Simulation summary

According to r2SCAN+U, Mn2SnF6 [P-31m] has a rate of change of the band gap with pressure of -64.2 meV/GPa, a calculated volume deformation potential of the band gap aV of 3.91 eV, a logarithmic volume derivative of the magnetic moment of 0.00 and a bulk modulus of elasticity of 61.0 GPa.